First-principles data

Crystal & Symmetry & Case & Theory & Result \\
\hline
Mo & Im$\bar{3}$m & substitutional-interstitial W-H pair (W on the Mo site), 108-site supercell, 3.62 Å apart, sharing 1 host neighbour, H beside 4 Mo & r²SCAN & excess relaxation volume of the pair over the two separated defects combined 0.0 Å^3; maximum host-atom displacement 0.08 Å; partial charge on tungsten from Bader analysis -0.17 e; nearest W–Mo separation 2.72 Å; displacement of W from the ideal lattice site 0.00 Å; partial charge on hydrogen from Bader analysis -0.53 e \\
NiSi & Pnma & complex of substitutional Pt_Ni with off-centre C_Ni, MnP type structure, 96-site supercell, 3.28 Å apart, on lattice sites 2.65 Å apart, sharing 1 host neighbour, C beside 4 Si and 1 Ni & r²SCAN & excess relaxation volume of the pair over the two separated defects combined 0.2 Å^3; maximum host-atom displacement 0.63 Å; partial charge on platinum from Bader analysis -1.72 e; nearest Pt–Si separation 2.33 Å; displacement of Pt from the ideal lattice site 0.06 Å; partial charge on carbon from Bader analysis -2.52 e \\
Ir & Fm$\bar{3}$m & interstitial-substitutional C-F pair, with F replacing Ir and displaced from the ideal lattice site,, 108-site supercell, 2.44 Å apart, sharing no host neighbours, C beside 5 Ir, F beside 3 Ir & r²SCAN & excess relaxation volume of the pair over the two separated defects combined -1.1 Å^3; maximum host-atom displacement 0.09 Å; partial charge on carbon from Bader analysis -0.51 e; nearest C–Ir separation 2.00 Å; partial charge on fluorine from Bader analysis -0.65 e; nearest F–Ir separation 2.22 Å \\
Ru & P63/mmc & Ta-C pair (Ta on Ru's site and interstitial C), 96-site supercell, 4.55 Å apart, sharing 1 host neighbour, C beside 6 Ru & r²SCAN & excess relaxation volume of the pair over the two separated defects combined 0.0 Å^3; maximum host-atom displacement 0.13 Å; partial charge on tantalum from Bader analysis 1.35 e; nearest Ta–Ru separation 2.62 Å; displacement of Ta from the ideal lattice site 0.04 Å; partial charge on carbon from Bader analysis -0.83 e \\